First-principles data

formula & symmetry & case & functional & remark & result \\
\hline
the reaction 15 AlH3(N(CH3)3)(g) + 2 IrF6(g) → Ir2Al9(s) + 6 AlHF2(g) + 15 N(CH3)3(g) + 39/2 H2(g) & - & - & ωB97M-V with measured sublimation enthalpies and rev-vdW-DF2's formation energy of the solid & this method missed its lab check & enthalpy of reaction at 298 K -31.97 eV \\
Cl atom transfer from adsorbed Al(C$_{2}$H$_{5}$)Cl$_{2}$ to the Al-terminated RuAl(100) surface, leaving Al(C$_{2}$H$_{5}$)Cl* & - & - & harmonic transition-state theory on r²SCAN+rVV10//rev-vdW-DF2 & the same calculation in rev-vdW-DF2 missed its lab check on barriers & log10 of the forward rate constant in s⁻¹ at 200 °C 6.1; log10 of the forward rate constant in s⁻¹ at 300 °C 7.3; log10 of the forward rate constant in s⁻¹ at 400 °C 8.1; log10 of the site-normalized backward rate constant in s⁻¹ at unit coverages, 300 °C 11.9; log10 of the reaction probability per incident gas molecule at 300 °C 0.0 \\
bare (111)-oriented silver surface & - & ordered monolayer of the thiol C6H6S (R-SH → RS* + ½ H2, R = phenyl), molecules packed at 3.97 per nm², 2 to a cell & BEEF-vdW on rev-vdW-DF2 geometries & this kind of calculation missed its lab check; without the metal adatoms that real thiolates bind; such changes were mostly too negative & work-function modification Δϕ due to the coating -0.33 eV \\
second intermediate in the aqueous cleavage of the Si-N bond of Si(NH2)3-NHSiH3 (a cluster model of silicon nitride) by water (helped by F⁻) & - & 3 further explicit waters, etchant at 1 mol/L, associative path; at this point: adduct & ωB97M-V/SMD//B3LYP-D4 & - & WBI(Si–N_leaving) 0.45; intrinsic atomic orbital (IAO) charge on the Si center 1.72 e; partial charge on the leaving nitrogen from intrinsic atomic orbital analysis -0.97 e; bond order (Wiberg) of the new Si–O linkage 0.71 \\
a free-standing (100) film of 6 cation layers cut from polar orthorhombic (Pca21) ZrO2 & - & polar axis c, with 3 H2O taken up on each face per 26 Å² cell & r²SCAN on r²SCAN+rVV10 geometries & not checked against measurements & E$_{rel}$ w.r.t. monoclinic P21/c bulk and H$_{2}$O(g) at 0 K -85.2 meV per cation; parent bulk phase energy with the monoclinic (P21/c) bulk set to zero 50.0 meV per cation \\
a-SiO$_{2}$ (4.1 OH/nm²) & - & surface O atom (bonded to H and Si, and to Hf of the adsorbate; 0.7 Å below the adsorbate-free surface's top heavy atom) beside the adsorbed product of the step O-H* + O-Hf(OH)3* → (O)2Hf(OH)2* + H2O (earlier: HfCl4 binds at O-H and loses Cl as HCl, then H2O replaces the grafted group's Cl with OH, releasing HCl (three times)), θ = 0.69 nm⁻² & r²SCAN on r²SCAN+rVV10 geometries & one small patch, and a learned potential made the glass; the surface is metastable, as it has a lower form; the product may have lower forms & Bader charge on O in the ground state -1.44 e; atoms-in-molecules (AIM) charge on O with the core vacancy present and its charge counted -1.02 e \\
the reaction H2O* → OH* + H* on Ru(10-15) precovered with 13.3 O per nm² & - & 1.35 nm² cell & rev-vdW-DF2 & this method missed its lab check on clean surfaces' barriers; the layer rearranges into a higher form than its reference, and a lower one may exist; the barrier may be too high, as the path starts above the reactants' lowest state; the search may have missed a lower arrangement of the layer & activation energy from the adsorbed reactant 1.92 eV; reverse reaction barrier with respect to separately adsorbed products 0.84 eV \\
amorphous indium gallium zinc oxide with an atomic ratio of In:Ga:Zn = 10:1:1 & - & O atom (bonded to 4 In at 2.13 to 2.39 Å), pristine, quenched model 4 & DFT-r2SCAN & such values missed their lab check; a learned potential made the glass & electric quadrupole coupling constant C_Q of the O-17 nucleus 1.14 MHz; asymmetry parameter of the nuclear quadrupole interaction 0.83 \\
amorphous indium gallium zinc oxide with an atomic ratio of In:Ga:Zn = 5:1:3 & - & random O atom, defects: none & r²SCAN with a full core hole & such values missed their lab check; a learned potential made the glass & centroid of the O K-edge X-ray absorption spectrum between 528 and 548 eV, broadened by 1 eV, aligned to the experimental peak of ZnO and averaged over the 4 sites where O is coordinated by 3 In 538.27 eV; O K-edge XANES centroid over 528–548 eV, mean of the 5 sites coordinated to 3 In and 1 Zn, with 1 eV broadening and energies calibrated to the measured ZnO peak 538.26 eV \\
zincblende SiGe & F$\bar{4}$3m & Ge-site vacancy, an ordered alloy, charge -3, spin 1/2, about C2v symmetry, nucleus: Ge with 4 Si at 2.41 to 2.56 Å, 2.56 Å from the atom with the most spin, mean of 2 alike & DFT-HSE06 & a lower, rearranged state exists; the state is in doubt & spin density integrated over the atom's Voronoi cell 0.079 electrons; s-orbital spin population in the atom's PAW sphere 0.015 electrons; p-orbital spin population in the atom's PAW sphere 0.031 electrons; N$_{d}$↑ − N$_{d}$↓ in the atom's PAW sphere 0.002 electrons \\
elemental silicon & - & substitutional Ni dopant, charge -1, spin 1/2, about Cs symmetry, nucleus: Si with 1 Ni at 2.23 Å and 3 Si at 2.31 to 2.40 Å, 2.23 Å from the atom with the most spin & DFT-HSE06 & not the lowest state that a search found; the ground state is unsure; the isotropic part lacks core polarization & ²⁹Si isotropic hyperfine coupling constant 31.9 MHz; axial spin-dipolar term b of the ²⁹Si A-tensor (A∥ = a$_{iso}$ + 2b) 3.59 MHz \\
HfO2 & Pca21 & Mo migration by the interstitial mechanism, path: the lowest for long-range travel along one line, charge +2 & DFT-r2SCAN & a change of spin could lower the barrier; a rival form or path lies close; not checked against measurements & lowest principal value of the migration dipole tensor, P$_{saddle}$ − ⟨P$_{ground}$⟩ with the ground state averaged over its orientations (positive when it dilates the lattice) -17.2 eV; intermediate principal value of the saddle-point elastic dipole tensor relative to the orientation-averaged ground state (positive = expansive) 5.3 eV; largest eigenvalue of ΔP$_{ij}$ = P$_{ij}$(saddle) − ⟨P$_{ij}$(ground state)⟩ averaged over orientations (positive for lattice expansion) 10.8 eV \\
substrate-free ultrathin film of anatase-type TiO$_{2}$ (parent space group I41/amd, (001) orientation, 6 cation layers) & - & 2×2 slab, coverage of 8 H$_{2}$O per 57 Å² on each face & r²SCAN+rVV10 & not checked against measurements & average Bader charge on the cations of cation plane 1, counting inwards from the surface (mean of the two sides) 2.36 e; average Bader charge on the cations of cation plane 2, counting inwards from the surface (mean of the two sides) 2.36 e; average Bader charge on the cations of cation plane 3, counting inwards from the surface (mean of the two sides) 2.36 e \\
V_O in TiN(111)/o-Hf$_{0.5}$Zr$_{0.5}$O$_{2}$/TiN(111) with 5.6 excess O/nm² & - & (2 Hf, 2 Zr)-coordinated site in the orthorhombic Hf$_{0.5}$Zr$_{0.5}$O$_{2}$ film, 4.0 Å off the outer plane of electrode atoms at interface no. 2, 6.3×10¹³ defects per cm² & DFT-r2SCAN & one site in one model; not checked against measurements & defect formation energy at the electrode Fermi level, referenced to O$_{2}$ molecules 6.44 eV; energy to transfer this site's O into an inner interstitial site of the electrode (negative if energetically favourable) 7.57 eV; reaction energy for O scavenging from this site by an existing N vacancy in the electrode (negative = exothermic) 1.50 eV; segregation energy of this site's O to the nearer interface (negative = segregation favored) 2.61 eV \\
bare (110)-oriented tungsten surface & - & ordered monolayer of the amine C8H19N (R-NH2 → RNH2*, R = octyl) & r²SCAN+rVV10 on rev-vdW-DF2 geometries & not checked against measurements; a small difference, which magnifies errors & ΔE$_{rxn}$ per additional molecule for a coverage change from 3.54 to 4.04 nm⁻² (exothermic if negative) -1.3 eV; ΔE$_{rxn}$ per additional molecule for a coverage change from 4.04 to 4.72 nm⁻² (exothermic if negative) -1.3 eV \\
third transition state in the aqueous cleavage of the Ge-O bond of Ge(OH)3-OGe(OH)3 (a cluster model of GeO2) by water & - & 3 further explicit waters, in pure water, associative path; at this point: H transfer & ωB97M-V/SMD//B3LYP-D4 & - & WBI(Ge–O_leaving) 0.39; intrinsic atomic orbital (IAO) charge on the Ge center 1.73 e; partial charge on the leaving oxygen from intrinsic atomic orbital analysis -0.86 e \\
amorphous indium gallium zinc oxide with an atomic ratio of In:Ga:Zn = 2:1:1 & - & 99 O atoms, pristine, quenched model 1 & r²SCAN with semicore states & such values missed their lab check; a learned potential made the glass & overall mean magnitude of the ¹⁷O NMR quadrupolar coupling C_Q 3.56 MHz; mean absolute ¹⁷O quadrupolar coupling constant C_Q over the 51 sites coordinated by 3 metal atoms 4.46 MHz; mean absolute ¹⁷O quadrupolar coupling constant C_Q over the 48 sites coordinated by 4 metal atoms 2.61 MHz \\
gas-phase dissociative ionization e⁻ + SiH(OMe)2 → Si(OMe)2⁺ + H + 2 e⁻ & - & - & r²SCAN-D4//ωB97X-D3(BJ) & not checked against measurements & thermodynamic energy threshold E$_{thr}$ at 0 K 10.19 eV \\
a-InGaZnO$_{4}$ & - & Ga atom (bonded to 5 O; 2.50 Å from the defect) at an O vacancy holding two H (charge +2; as one H on metal and a hydroxyl; the missing O was bonded to 2 In and 1 Ga; nearest metals Ga at 1.8 Å, In at 2.1 Å, In at 3.0 Å, Ga at 3.7 Å and Ga at 3.7 Å) & DFT-r2SCAN & such values missed their lab check; a learned potential made the glass & ⁷¹Ga quadrupolar coupling constant C_Q -3.3 MHz; asymmetry parameter of the nuclear quadrupole interaction 0.50 \\
bare TiN(100) & - & inhibitor layer of butylamine (bound by BuNH2 → C4H10N* + ½ H2), 1.78 nm² cell & r²SCAN+rVV10 & this method missed its lab check on layers' densities and losses & reaction energy per molecule for raising the grafting density from 3.9 to 4.5 nm⁻² -0.85 eV; reaction energy per molecule for raising the grafting density from 4.5 to 5 nm⁻² -1.12 eV; reaction energy per molecule for raising the grafting density from 5 to 5.6 nm⁻² -1.02 eV \\
free pair of neutral scandium and chromium atoms & - & lowest-energy state found, ratio of the interatomic potential to the unscreened nuclear repulsion & scalar-relativistic r²SCAN & not checked against measurements & screening function at an interatomic distance of 1.8 Å -4.64e-05; screening function at an interatomic distance of 2 Å -0.000146 \\
amorphous Si3N4 with 4.3 NH2 and 4.3 NH per nm² & - & reaction N-H* + MoCl5 → N-MoCl4* + HCl at a full inhibitor layer of 1,2,4-triazole (bound by triazole + NH2* → C2H2N3* + NH3; 3.4 per nm²), less one molecule per cell,, 1.16 nm² cell & HSE06-D3(BJ)//r²SCAN+rVV10 & not checked against measurements; its edge-sharing tetrahedra may be unusually reactive; one patch of a glass that a learned potential made; the slab has a lower form & energy of the adsorbed products relative to the separated reactants -0.66 eV; E(separated products) − E(separated reactants) -0.41 eV \\
single Ag atom on unsupported graphene with a six-carbon pore, one hexagon in size, whose 6 pore-edge atoms are substituted by O & - & - & rev-vdW-DF2 on r²SCAN+rVV10 geometries & the same calculation in r2SCAN+rVV10 missed its lab check & maximum binding energy over all sites, relative to the free atom (positive = bound) 0.20 eV; saddle-point energy for permeation relative to the free atom -0.03 eV; energy at the most stable site relative to an adatom on the pristine sheet -0.04 eV; saddle-point energy for permeation through the sheet, relative to an adatom on the pristine sheet 0.13 eV \\
initially bare Ir(111), after adsorbing 7.9 Br per nm² & - & removal of one surface atom as IrBr3(g), 0.76 nm² cell & r²SCAN+rVV10 & not checked against measurements; an upper bound & minimum removal energy over the sites sampled, any ligands coming from the surface 6.66 eV \\